{"formula": "CuScP₂Se₆", "sg": "No. 146", "xc": "rVV10", "formation enthalpy [eV/atom]": -0.46}
{"formula": "K₂AgCuSe₂", "sg": "No. 115", "xc": "DFT-r2SCAN", "formation enthalpy [eV/atom]": -0.73}
{"formula": "Heusler Ru₂MnGe", "xc": "DFT-r2SCAN", "total magnetic moment per atom [μB/atom]": 0.00}
{"formula": "FeThTe3", "sg": "Cmcm", "xc": "DFT-r2SCAN", "formation enthalpy [eV/atom]": -0.85}